intermetallic Th$_6$MnTl$_2$ (P-62m)
functional: revTPSS
density: 12.31 g/cm^3
D(E$_F$): 0.87 per eV per atom

RbIr2Sb2 (I4/mmm)
functional: r2SCAN+rVV10
density: 9.16 g/cm^3
E$_{compound}$ − E$_{competing}$ phases: 24 meV per atom
E$_{coh}$: 4.66 eV per atom
D(E$_F$): 0.31 per eV per atom